Simulation summary

crystal; space group; case; method; Si–As interatomic distance (4 closest As neighbours) [Å]
cubic InAs; F-43m, no. 216; silicon substitutional on indium, charge state +1; PBEsol; 2.43